DFT results

Crystal & Space group & System & Method & Lowest optical phonon at the zone centre (negative if imaginary) [cm⁻¹] \\
\hline
Ba2Te2SeS & P1, #1 & -1.2% (001) biaxial strain & hybrid DFT (HSE06) & 32.93 \\